Crystal; Space group; Case; Functional; Work function [eV]
intermetallic Zr3Ru2CuIn3; P-62m; (30-32) facet; r²SCAN; 4.06
niobium molybdenum selenide Nb2MoSe; P4/nmm; (001) facet; PBEsol; 3.93
Pt2B; Pnnm; (101) surface; r²SCAN; 5.47
Sc2TiB5; Cmcm; (131) surface; r²SCAN; 3.83
intermetallic YZrRu; Pnma; (101) facet; PBEsol; 3.41
Zr2N; P42/mnm; (201) surface; PBEsol; 3.05
GeMo2O6; P42/mnm; (110) surface; r²SCAN+rVV10; 5.74
magnesium lead oxide Mg3PbO; Pm-3m; (221) facet; r²SCAN+rVV10; 4.07